Calculated properties

With DFT (PBEsol), we obtain for the band of the torsion of OH bonded to Si (one mode per cell) at the reacting site after the step O-H* + O-MoOCl3* → (O)2MoOCl2* + HCl (earlier: MoOCl4 binds at O-H and loses Cl as HCl) on amorphous SiO2 surface model (OH coverage = 4.1 nm⁻²) (slab model with a cell area of 1.5 nm²) (remark: not checked against measurements; one small patch, and a learned potential made the glass; another conformer than in r2SCAN+rVV10; the product may have lower forms; less sure, as it couples to atoms that were held; rough, from few k-points) an in-plane infrared intensity Ix + Iy per cell of 8.1 km/mol.